[r2SCAN+rVV10 with HSE06 band edges] Ag2MgSe4Sn in #82, missing Se atom (remark: further charges may be stable): luminescence band width at 300 K for capture of an electron by the defect with charge +1 = 0.35 eV
[r2SCAN with HSE06 band edges] bixbyite In2O3, N-for-O substitution: emission linewidth at 300 K for hole capture by the -1 charge state = 0.52 eV
[r2SCAN with HSE06 band edges] Bi7Nb3O18 in #1, missing O atom, crystallographic site 1a located at 0.31, 0.47, 0.93 (remark: further charges may be stable): emission linewidth at 300 K for hole capture by the 0 charge state = 0.49 eV
[r2SCAN with HSE06 band edges] Mg2O4Si in #164, missing O atom, 6i Wyckoff site with reduced coordinates (0.19, 0.81, 0.22) (remark: further charges may be stable): emission linewidth at 300 K for hole capture by the 0 charge state = 0.82 eV